Simulation summary

| formula | theory | remark | result |
|---|---|---|---|
| rhombohedral PdCoO2(01-12) grown on tetragonal InGaAs2(100) [zincblende (110)] | r2SCAN+rVV10 | this method failed a lab check: work of separation | ideal work of separation 1.36 J/m² |
| Fm-3m Ir(110) on Pnma NdRhO3(100) | r2SCAN+rVV10 | - | smallest cross-interface atomic separation 1.92 Å; interface dipole potential step ΔV 0.63 eV |